HSE predicts that the gallium–scandium complex (Ga_Mg–Sc_Mg) in rock-salt MgO (charge +1, spin 1/2, about C2v symmetry, nucleus: Mg with 6 O at 2.08 to 2.11 Å, 4.13 Å from the atom with the most spin, mean of 2 alike) (remark: this charge is never the stable one; the isotropic part lacks core polarization) has an isotropic part of the ²⁵Mg hyperfine tensor of -4.48 MHz and a b(²⁵Mg) = (A∥ − a)/2 of -0.24 MHz.